Simulation summary

N on O's site in amorphous InGaZnO4 of low density (4.75 g/cm³), at an O site originally bonded to Ga at 1.83 Å, In at 2.10 Å, In at 2.21 Å
functional: HSE06 (relaxed in HSE06)
remark: a learned potential made the glass; not checked against measurements, and a related check on crystals missed; one site in one model
donor ionization energy (0/1+): 1.71 eV
E_CBM - E(1−/0): 0.58 eV
E(1−/1+) - E_VBM: 1.48 eV
E(0/1+) - E_VBM: 0.92 eV
acceptor ionization energy (1−/0): 2.05 eV